Computed values

| compound | space group | theory | calculated E_g [eV] |
|---|---|---|---|
| SrZnGaN | P4/nmm | DFT-HSE06 | 0.00 |